Simulation summary

MoPt2 (Immm), r2SCAN structure, axes a < b < c by r2SCAN + spin-orbit coupling + Boltzmann transport with a constant relaxation time (remark: the same calculation in r2SCAN missed its lab check on Hall coefficients for a constant mean free path; the lattice has imaginary phonons at 295 K in one or more functionals; so anisotropic that a polycrystal's value can lie far from the mean) => normal Hall coefficient at 295 K (low field along a, negative for n-type conduction) 3.67 ×10⁻¹⁰ m³/C, ordinary Hall coefficient R$_0$ at 295 K in a weak field parallel to b (negative for electron-like carriers) 0.654 ×10⁻¹⁰ m³/C, normal Hall coefficient at 295 K in a weak magnetic field parallel to c (negative for n-type conduction) 1.34 ×10⁻¹⁰ m³/C, directional mean of the ordinary Hall coefficient for ω$_{cτ}$ ≪ 1 at 295 K (R$_H$ < 0 for electrons) 1.89 ×10⁻¹⁰ m³/C
β-silicon nitride, H substituting for N, 1 × 10²⁰ cm⁻³ neutral defects at N sites (Wyckoff 2c, threefold axis), with H relaxing away from the lattice site by PBEsol (partly with r2SCAN force constants) + T-matrix and Boltzmann transport (remark: the same calculation in r2SCAN missed its lab check; this method makes the pure crystal's conductivity far too high; rough, as an atom is too loosely held to be harmonic) => mean phonon-defect scattering rate at 2 THz (force-constant perturbation only) 18 ns⁻¹, mean phonon-defect scattering rate at 3 THz (force-constant perturbation only) 130 ns⁻¹, mean phonon-defect scattering rate at 4 THz (force-constant perturbation only) 140 ns⁻¹, mean phonon-defect scattering rate at 6 THz (force-constant perturbation only) 82 ns⁻¹, mean phonon-defect scattering rate at 8 THz (force-constant perturbation only) 100 ns⁻¹, mean phonon-defect scattering rate at 12 THz (force-constant perturbation only) 100 ns⁻¹
amorphous SiO$_2$ with 4.1 OH per 100 Å² of surface, reaction [C4H10O2Si]H* + Ru(EtCp)2 → [C4H10O2Si]Ru(EtCp)* + EtCpH (Ru(EtCp)2 = bis(ethylcyclopentadienyl)ruthenium) at a full inhibitor layer of butyltrihydroxysilane (bound by Si(nBu)(OH)3 + H* → SiC4H11O2* + H2O; 2.8 per nm²), cell footprint 1.45 nm² by HSE06-D3(BJ)//r2SCAN+rVV10 (remark: not checked against measurements; one patch of a glass that a learned potential made; the slab has a lower form) => transition-state energy relative to the separated reactants 1.29 eV, activation energy E$_a$ referenced to the adsorbed state 2.17 eV, ΔE$_{rxn}$ (separated reactants → adsorbed products) 0.49 eV, reaction energy to the fully separated products, referenced to the separated reactants 1.89 eV
amorphous Al$_2$O$_3$ with 7.2 OH per 100 Å² of surface, dicarbonyl(methylcyclopentadienyl)(nitrosyl)molybdenum adsorbed on a full inhibitor layer of acetic acid (bound by AcOH + OH* → C2H3O2* + H2O; 5.4 per nm²), less one molecule per cell,, cell footprint 1.11 nm² by optB88-vdW//r2SCAN+rVV10 (remark: not checked against measurements; one patch of a glass that a learned potential made; the reference layer relaxed to a lower form; the slab has a lower form) => molecular E$_{ads}$, negative for exothermic adsorption -1.14 eV
low-density a-InGaZnO$_4$ model with ρ = 4.75 g·cm⁻³, Zn atom (bonded to 4 O; 2.77 Å from the defect) at interstitial H (charge -1; as a hydroxyl; nearest metals In at 2.5 Å, Zn at 2.6 Å, In at 2.8 Å, Zn at 2.8 Å and Zn at 2.8 Å) by r2SCAN meta-GGA (remark: not checked against measurements; a learned potential made the glass; metals trap two of the electrons, and in HSE06 such forms are almost never as stable as charge +1; includes a lasting rearrangement of the glass; without the cell's charged background, about 0.2 eV higher per unit of positive charge; with the core hole its sign may differ) => Zn 1s binding energy shift in the initial-state approximation, relative to the Zn mean in the pristine film 0.33 eV, initial-state Zn 1s core-level binding energy shift relative to the same atom in the defect-free structure 0.15 eV
adsorbed cyclo-C(CH$_2$CH$_3$)CH$_2$CHCHCHCH on the (321) surface of molybdenum by rev-vdW-DF2 => d(C_ads–Mo_surf), shortest 2.22 Å, d(H_ads–Mo_surf), shortest 1.93 Å, r$_{max}$(C–C), adsorbate-internal bonds 1.53 Å, d(C–H) in the adsorbate 1.23 Å
first transition state in the aqueous oxidation of the Si-Si bond of Si(SiH3)2(OH)-SiH3 (a cluster model of silicon) by HO2⁻, 3 further explicit waters, etchant at 1 mol/L, multistep oxidation; at this point: Si-O forms by B3LYP-D4/C-PCM => distance between the central Si and the leaving Si 2.388 Å, magnitude of the imaginary vibrational frequency 92 cm-1, length of the forming Si–O bond 2.303 Å, ∠(forming bond, bond to LG) 177 deg
zinc telluride, Zr substituting for Zn by DD-RSH-CAM => ZPL energy for hole capture by the 0 charge state 1.45 eV, Franck–Condon relaxation energy on hole trapping by the 0 charge state 0.23 eV, emission maximum assuming radiative hole capture by a center of charge 0 1.22 eV, PL band width W(300 K) for hole capture by the 0 state 0.26 eV